Calculated properties

Tl-doped SnO (10^17 cm⁻³) grown at 300 °C with an anion share of 1 | VASP (PBEsol with hybrid band edges) (remark: in holes, at the solubility limit) | log10 of the doping limit per cubic centimeter: 18.26
Ta-doped WSe2 (10^19.3 cm⁻³) grown at 950 °C with an anion share of 0.6 | Our DFT code (r2SCAN) (remark: in holes, at the solubility limit) | log10 of the doping limit per cubic centimeter: 20.92
Be-doped BP (10^19.1 cm⁻³) grown at 1100 °C with an anion share of 0.7 | VASP (PBEsol with hybrid band edges) (remark: in holes, at the solubility limit) | log10 of the doping limit per cubic centimeter: 18.38
Na-doped SnSe (10^17.5 cm⁻³) grown at 520 °C with an anion share of 1 | Our DFT code (r2SCAN) (remark: in holes, at the solubility limit) | log10 of the doping limit per cubic centimeter: 20.42
SnS, doped with 10^18.6 cm⁻³ Na, grown at 400 °C with anion share 1 | HSE (33% exact exchange) defect energies in mass action (remark: in holes, at the solubility limit) | log10 of the doping limit per cubic centimeter: 19.45
diamond (C) synthesized at 1700 °C with boron doping at a level of 10^20.38 cm⁻³ | HSE (25% exact exchange, 33% in cubic BN) defect energies in mass action (remark: in holes, at the solubility limit) | log10 of the doping limit per cubic centimeter: 18.43
Ga-doped Si (10^20.22 cm⁻³) grown at 1200 °C | VASP (PBEsol with hybrid band edges) (remark: in holes, at the solubility limit) | log10 of the doping limit per cubic centimeter: 20.04
4H-SiC, doped with 10^17.55 cm⁻³ Al and 10^16.2 cm⁻³ Sn, grown at 2200 °C with anion share 0.8 | VASP (PBEsol with hybrid band edges) (remark: in holes, at the solubility limit) | log10 of the doping limit per cubic centimeter: 17.88